DFT results

Formula; System; Method; Remark; Result
CO adsorbed on the Rh(111) surface precovered with 9.9 × 10^14 AlCl/cm²; 1.01 nm² of surface per periodic cell; rev-vdW-DF2; "the layer rearranges into a higher form than its reference, and a lower one may exist; an adsorbed state may be short-lived"; "total net Bader charge summed over the adsorbate atoms -0.49 e; adsorbate-induced work function change 0.09 eV; highest harmonic wavenumber of the adsorbate 1607 1/cm"
MoCl₅ on hydroxylated rutile SnO₂(110) (4.7 terminal OH, 4.7 bridging OH per nm²); molecular adsorption, coverage 0.78 nm⁻²; r2SCAN+rVV10; -; "q_ads (Bader, net) -0.17 e; vacuum-level change caused by the adsorbate 0.70 eV; absolute Hirshfeld spin moment of the adsorbate 0.98 μ_B"
CH3CH2CH2CH2 adsorbed on Ru(10-11); -; rev-vdW-DF2; -; "total net Bader charge summed over the adsorbate atoms -0.24 e; change in work function due to adsorption of one adsorbate per 0.93 nm² -0.93 eV; highest harmonic wavenumber of the adsorbate 3016 1/cm"
GeH₄/a-Al₂O₃ (7.2 F nm⁻²); molecular adsorption, coverage 0.90 nm⁻²; r2SCAN+rVV10; "one small patch, and a learned potential made the glass; the surface is metastable, as it has a lower form"; "q_ads (Bader, net) 0.04 e; vacuum-level change caused by the adsorbate -0.54 eV"
SiCl adsorbed on Mo(110); -; rev-vdW-DF2; some starts fell apart, so it may be short-lived; "total net Bader charge summed over the adsorbate atoms -0.37 e; change in work function due to adsorption of one adsorbate per 1.12 nm² 0.30 eV; highest harmonic wavenumber of the adsorbate 561 1/cm"
iPrOH adsorbed on bare MgO(100); molecular adsorption, coverage 0.71 nm⁻²; r2SCAN+rVV10; -; "q_ads (Bader, net) -0.08 e; vacuum-level change caused by the adsorbate -0.13 eV"
Co(CH2CHCH2) adsorbed on Si-terminated CoSi2(111) precovered with 16.1 Si per nm²; 1.12 nm² cell; rev-vdW-DF2; -; "total net Bader charge summed over the adsorbate atoms -0.33 e; adsorbate-induced work function change -0.60 eV; highest harmonic wavenumber of the adsorbate 3109 1/cm"
SiCl₂N(CH₃)₂ adsorbate on the Si termination of hexagonal MoSi₂(10-11); -; rev-vdW-DF2; -; "total net Bader charge summed over the adsorbate atoms -0.50 e; change in work function due to adsorption of one adsorbate per 1.07 nm² -0.39 eV; highest harmonic wavenumber of the adsorbate 3051 1/cm"
CH₂CCH on the mixed nitrogen/titanium-terminated TiN (100) surface; -; rev-vdW-DF2; -; "total net Bader charge summed over the adsorbate atoms -0.60 e; change in work function due to adsorption of one adsorbate per 1.07 nm² 0.31 eV; highest harmonic wavenumber of the adsorbate 3124 1/cm"
HNMe2 adsorbed on bare monoclinic HfO2(-111); molecular adsorption, coverage 0.76 nm⁻²; r2SCAN+rVV10; -; "q_ads (Bader, net) 0.08 e; vacuum-level change caused by the adsorbate -0.66 eV"
SiMe3(OH) adsorbed on bare Cu(111); molecular adsorption, coverage 1.14 nm⁻²; r2SCAN+rVV10; -; "q_ads (Bader, net) -0.02 e; work function shift upon adsorption -1.10 eV"
BuNH2 adsorbed on β-Si3N4(0001) with 6.0 NH2 and 6.0 NH per nm²; molecular adsorption, coverage 0.67 nm⁻²; r2SCAN+rVV10; -; "q_ads (Bader, net) -0.01 e; vacuum-level change caused by the adsorbate 0.10 eV"
Ta(NMe2)5 adsorbed on α-cristobalite SiO2(101) with 4.9 single silanols per nm²; molecular adsorption, coverage 0.61 nm⁻²; r2SCAN+rVV10; at best metastable, as a reacted form is lower in r2SCAN+rVV10; "q_ads (Bader, net) 0.08 e; vacuum-level change caused by the adsorbate -0.38 eV"
AlEt3 adsorbed on bare Ni(111); coverage 1.20 per nm², intact; r2SCAN+rVV10; at best metastable, as a reacted form is lower in r2SCAN+rVV10; "q_ads (Bader, net) 0.46 e; work function shift upon adsorption -1.04 eV; absolute Hirshfeld spin moment of the adsorbate 0.02 μ_B"
NbCl₅/C54-TiSi₂(001) adsorption system with a bare substrate; molecular adsorption, coverage 0.64 nm⁻²; r2SCAN+rVV10; "the thin slab distorts; the surface is metastable, as it has a lower form"; "q_ads (Bader, net) -1.57 e; work function shift upon adsorption 1.34 eV"
WCl5 adsorbed on Si(100)-(2×1), with one Cl on each dimer atom; coverage 0.85 per nm², intact; r2SCAN+rVV10; -; "q_ads (Bader, net) 0.00 e; vacuum-level change caused by the adsorbate 0.20 eV; absolute Hirshfeld spin moment of the adsorbate 1.00 μ_B"